DFT results

Crystal; Space group; Case; expt.; Functional; Remark; Result
LuAlO3 (LuAP); R3m; -; LuAlO3 (perovskite, Pnma): density 8.34 g/cm³ (single crystal); DFT (PBEsol); -; "ρ 7.334 g/cm^3; mean nearest-neighbor separation 1.925 Å; a 3.348 Å; lattice constant c 17.49 Å; average Lu-site bond length (6 nearest neighbors) 2.211 Å"
Na3TaNb2O9; Amm2; -; -; DFT (r2SCAN); -; volume per atom 12.6 Å^3/atom
HfSi5N8; I-4; -; -; PET-OMat-S (machine-learned potential); doubtful: the cell is unstable against strain in DFT; C44 133.0 GPa
rhodochrosite (manganese carbonate); -; biaxially strained by +1% in the (10-10) plane; -; DFT (PBE); -; total magnetic moment per atom 0.00 μB per atom